GaAl4N5 (gallium aluminum nitride) [#82]
functional: DFT-HSE06
calculated smallest direct gap: 4.945 eV